DFT results

PBEsol predicts that CaRuB (space group P4/nmm) has an elastic modulus C33 of 38.83 GPa, an elastic modulus C44 of 10.35 GPa and a Poisson's ratio (Hill) of 0.216.
PBEsol gives Ta₄GaAlC₂ (space group P-6m2) an elastic modulus C33 of 338.8 GPa, an elastic modulus C44 of 160.1 GPa, a Poisson's ratio (Hill) of 0.243, a longitudinal wave velocity of the polycrystalline aggregate of 5.526 km/s, an aggregate shear-wave velocity VS of 3.222 km/s and a Debye temperature from elastic constants of 440.9 K.
PBEsol predicts that Sr₂CaAg₃ (space group P-3m1) has an elastic modulus C33 of 61.14 GPa, an elastic modulus C44 of 15.67 GPa, a Poisson's ratio (Hill) of 0.295, a longitudinal wave velocity of the polycrystalline aggregate of 3.240 km/s, an aggregate shear-wave velocity VS of 1.746 km/s and a Debye temperature from elastic constants of 193.6 K.
PBEsol gives Ba₁₂AlZn₂ (space group I4/m) an elastic modulus C33 of 29.35 GPa, an elastic modulus C44 of 10.13 GPa, a maximum phonon frequency at Γ (simulation cell) of 179.8 cm^-1, an energy of mixing ΔE_mix (reference states: Ba₄Al and Ba₄Zn, both in space group I4/m) of -0.231 meV atom⁻¹, a Poisson's ratio (Hill) of 0.226 and a longitudinal wave velocity of the polycrystalline aggregate of 2.305 km/s.